Computed values

transition-state theory on r2SCAN+rVV10 gives the reaction Nb-O + H2O → Nb-OH + H-O of one molecule with one Nb-O bond in Nb2O5 in non-crystalline form (one bond chosen as representative, 2.05 Å long, coordination 7 O at the attacked Nb and 2 Nb at the leaving O, angle at that O 110°) (remark: not checked against measurements; a learned potential made the glass; other bonds change too; the search is unsure in glasses with a metal; the attacked bond doesn't fully break; no tunnelling or back reaction) a log10 per-bond rate (s⁻¹, equilibrated with 1 bar of gas, 400 °C) of 0.0 and a log10 per-bond rate (s⁻¹, equilibrated with 1 bar of gas, 900 °C) of 2.0.

transition-state theory on r2SCAN+rVV10 gives bis(ethylcyclopentadienyl)ruthenium adsorbed on a full inhibitor layer of acetylacetone (enol) (bound by Hacac + OH* → C5H7O2* + H2O; 2.0 per nm²) on amorphous TiO2 surface with an OH density of 4.1 nm⁻² (1.46 nm² supercell, gas pressure 10 Pa) (remark: not checked against measurements; one patch of a glass that a learned potential made; with estimated vibrations) a log10(equilibrium coverage) of the molecularly adsorbed species at 250 °C, as a fraction of sites and with reactions neglected of -4.4.

optB88-vdW//rev-vdW-DF2 predicts that WF6* + SiH3* -> WF5* + SiH3F* on Si-terminated tetragonal WSi2 (112) (remark: the same calculation in rev-vdW-DF2 missed its lab check; only an estimate, as no saddle converged) has an activation energy relative to the separately adsorbed reactants of 0.63 eV.

transition-state theory with Eckart tunneling on ωB97M-V//ωB97X-D3(BJ) predicts that the gas-phase ligand exchange Ti(N(CH3)2)4 + Al(CH3)3 → Ti(N(CH3)2)3(CH3) + Al(N(CH3)2)(CH3)2 (remark: not checked against measurements; overstated, as the saddle lies below the reactants) has a log10 of the per-collision reaction probability at 100 °C in the high-pressure limit of -7.0, a log10 of the per-collision reaction probability at 200 °C in the high-pressure limit of -6.9, a log10 of the per-collision reaction probability at 300 °C in the high-pressure limit of -6.8 and a log10 of the per-collision reaction probability at 400 °C in the high-pressure limit of -6.6.

r2SCAN+rVV10 gives antipolar orthorhombic (Pbca) Hf0.5Zr0.5O2 doped with 6.25 cat.% Co, charge-compensated by oxygen vacancies on 3.12% of the O sites (stress-free, Hf15Zr15Co2O62 SQS supercell, one configuration) (remark: not checked against measurements) a pseudocubic short-axis length of 5.002 angstrom, an intermediate axis length of the pseudocubic unit cell of 5.083 angstrom and a longest cell edge in the pseudocubic setting of 5.227 angstrom.

r2SCAN + a Boltzmann size-effect model gives Pd5MgP (P4/mmm, #123) ((111) single crystal, in-plane transport perpendicular to [1-10], fully diffuse surface scattering (p = 0)) (remark: not checked against measurements; its bulk resistivity comes from a calculation that missed its lab check) a resistivity at 295 K for a film thickness of 5 nm of 25.0 μΩ·cm, a resistivity at 295 K for a film thickness of 10 nm of 17.2 μΩ·cm and a resistivity at 295 K for a film thickness of 20 nm of 13.1 μΩ·cm.

HISS + one-dimensional multiphonon theory with HSE06 coupling gives interstitial C in alpha-Al2O3 (R-3c) (net spin 0 μB at charge +4 and 1 μB at charge +3, in a metastable form at charge +3) (remark: the same atoms are lower as another defect; an unsure charge correction; from an extrapolated curve; near or past the s-wave limit, so it only shows fast capture; such values missed their lab check badly, and real capture can be far faster) a direct MPE electron capture cross section at room temperature (initial charge +4) of 9e-13 cm².

r2SCAN+rVV10 predicts that wz-Al0.75Sc0.25N with a cation-site In concentration of 4.17% (zero stress, single Al34Sc12In2N48 SQS, homogeneous polarization switching via the nonpolar h-BN-like phase) (remark: this method missed its lab check; real films switch at far lower fields) has a theoretical intrinsic coercivity from the steepest slope of the polarization-reversal path, forward of 19.6 MV/cm and an intrinsic coercive field from max. dE/dP along the path, backward switching of 18.5 MV/cm.